Simulation summary

- polar o-phase (Pca21) HfO2 (001) film with 6 layers of metal ions and vacuum on both sides, polar axis [001], adsorbates: Cl⁻ (positive face) and H⁺ (negative face), 1 each per 26 Å²: r2SCAN+rVV10 (remark: not checked against measurements) surface stress component parallel to the 5.01 Å lattice vector (positive = tensile) 0.93 N/m, surface stress in the in-plane direction orthogonal to the 5.01 Å edge of the surface cell (positive values tensile) -1.71 N/m, magnitude of the shear component of the surface stress along the 5.01 Å axis 1.08 N/m